First-principles data

ZrCu2Te2Se (C2/m, no. 12), (100) facet, terminated by Cu over TeSe, from the bulk band edges by r2SCAN → ionization energy 4.6 eV
GaInZnSe4 (I-4, no. 82), (001) facet, terminated by a half layer of In over 2 Se, from the bulk band edges by HSE06 → ionization energy 6.0 eV
NiV2O10P2 (P2_1/c, no. 14), (010) facet, terminated by O over V, from the bulk band edges by r2SCAN+U → ionization energy 8.0 eV
TiSnO4 (Cmmm), (010) surface, ending in O over TiSnO2, from the bulk band edges by HSE06 → ionization energy 8.3 eV
arsenic dioxide (Pnma, no. 62), (100) facet, terminated by O (out of 3 O) over As, 2 O (out of 3 O) and As, from the bulk band edges by r2SCAN+rVV10 → ionization energy 9.4 eV
NiSi3P4 (I-42m, no. 121), (102) facet, terminated by NiSi3P4 over NiSi3P4, from the bulk band edges by r2SCAN → ionization energy 5.2 eV
NiMgO3 (Pnma, no. 62), (010) facet, terminated by O over Ni, from the bulk band edges by r2SCAN+U → ionization energy 7.5 eV
CaBiVO5 (Pbca), (001) surface, ending in O over O, from the bulk band edges by r2SCAN → ionization energy 7.2 eV